Within HSE06, Ti4NbWAl6 [C2/m] is found to have a volume of 15.8 Å³/atom.

B4NP2Sb [P3m1] was studied in MS-PBEl, where its computed band gap equals 0.00 eV.

MgHgS2 [C2/m] was studied in HSE06, where its computed band gap equals 2.49 eV.

CsRb2YI6 [R3] was studied in HSE06, where its computed band gap equals 4.71 eV.

Within DD-r²SCANH, ScInTe3 [#11] is found to have a computed smallest direct gap of 1.447 eV.

Within LDA, YMn2Si2 [#69] is found to have a net magnetic moment of 0.70 μB/atom.

Within SCAN, GaAl2As2P [#8] is found to have a computed smallest direct gap of 1.909 eV.

ZrS2 [#186] (+2% uniaxial strain along [11-20]) was studied in PET-OMat-S+D3(BJ) (machine-learned potential), where its lowest optical phonon at the zone centre (negative if imaginary) equals 29.27 cm⁻¹.